Q: What does r²SCAN+rVV10 give for NH₂ on Ru(0001) bearing a (2×2) quarter layer of O at hcp sites (molecularly adsorbed at 0.99 per nm²)?
A: The shortest bond length between an N atom of the adsorbate and an Ru atom of the surface is 2.07 Å and the largest N-H bond length change upon adsorption is -0.010 Å.